LAK on r2SCAN geometries run on amorphous InGaZnO4, In atom (bonded to 6 O; 2.80 Å from the defect) at interstitial H (charge -1; as a hydroxyl; nearest metals Zn at 2.4 Å, Ga at 2.7 Å, In at 2.8 Å, In at 2.9 Å and Zn at 3.3 Å) (remark: such values missed their lab check, which had only other elements; a learned potential made the glass; metals trap two of the electrons, and in HSE06 such forms are almost never as stable as charge +1; includes a lasting rearrangement of the glass) finished: ¹¹⁵In NMR quadrupolar coupling parameter C_Q = 151 MHz